Simulation summary

Task: estimate the RPBE result for an isolated Ti adatom on Ni(111) under 1.5% biaxial compressive strain.
Answer: minimum adatom–Ni distance in the ground-state adsorption geometry 2.22 Å, height h at the preferred adsorption site, above the top atom of the clean surface 1.65 Å, Bader charge at the most stable site 1.06 e, adatom local spin magnetic moment, magnitude, by Hirshfeld analysis at the energetically most favorable site 0.40 Bohr magnetons and relative energy of the hcp site with respect to the fcc site -0.074 eV